Calculated properties

Within r2SCAN+SOC, the (010) surface of ScPtGa (space group Pnma) (4.3 Å film) (remark: doubtful: it includes the strain energy of another functional's geometry) is found to have a specific surface energy of 1.64 J/m².
a Ca6 Mg2 O1(111) slab (space group No. 225) (t_film = 5.8 Å) was studied in HISS (remark: doubtful: it includes the strain energy of another functional's geometry), where its specific surface energy equals 0.60 J/m².
Within GGA-PBEsol, a Ga1 Hf2 N1(11-20) slab (space group No. 166) (t_film = 4.8 Å) is found to have a specific surface energy of 2.11 J/m².
a Ca1 Mg1 Y2(110) slab (space group No. 123) (t_film = 5.3 Å) was studied in r²SCAN, where its specific surface energy equals 0.78 J/m².
a Ca1 P2 Pd4(001) slab (space group No. 136) (t_film = 3.7 Å) was studied in MACE-MPA-0 (machine-learned potential), where its specific surface energy equals 1.05 J/m².
a Cu1 O6 Ru2(100) slab (space group No. 136) (t_film = 4.5 Å) was studied in vdW-DF (remark: doubtful: it includes the strain energy of another functional's geometry), where its specific surface energy equals 1.00 J/m².
a Cu1 Nb2(100) slab (space group No. 140) (t_film = 12.5 Å) was studied in r²SCAN, where its specific surface energy equals 2.37 J/m².
Within DFT-LDA, a C2 Ge5 Si3(010) slab (space group No. 44) (t_film = 5.4 Å) (remark: doubtful: it includes the strain energy of another functional's geometry) is found to have a specific surface energy of 1.03 J/m².
Within r2SCAN+SOC, the (100) surface of Ta8Ag (space group I4/mmm) (9.6 Å film) (remark: doubtful: it includes the strain energy of another functional's geometry) is found to have a specific surface energy of 3.26 J/m².
Within MACE-MPA-0 (machine-learned potential), the (100) surface of ZnVO3 (space group Pnma) (5.1 Å film) is found to have a specific surface energy of 0.71 J/m².
Within HSE, the (101) surface of GdFe2B2 (space group I4/mmm) (10.0 Å film) (remark: doubtful: it includes the strain energy of another functional's geometry) is found to have a specific surface energy of 2.11 J/m².
The (100) surface of Al5P3Sb2 (space group Imm2) (4.1 Å film) was studied in GGA-PBEsol, where its specific surface energy equals 0.64 J/m².
The (311) surface of Mg3Ga (space group Pm-3m) (11.7 Å film) was studied in optB86b-vdW (remark: doubtful: it includes the strain energy of another functional's geometry), where its specific surface energy equals 0.84 J/m².
Within SevenNet-l3i5 (machine-learned potential), the (110) surface of TiCoNiZn (space group F-43m) (4.1 Å film) is found to have a specific surface energy of 1.38 J/m².
Within rev-vdW-DF2, a Cs1 Rh1 Se2(11-20) slab (space group No. 164) (t_film = 9.7 Å) (remark: doubtful: it includes the strain energy of another functional's geometry) is found to have a specific surface energy of 0.59 J/m².
Within HSE, a Co1 Si2 Ta1 Zr1(100) slab (space group No. 119) (t_film = 7.5 Å) (remark: doubtful: it includes the strain energy of another functional's geometry) is found to have a specific surface energy of 2.29 J/m².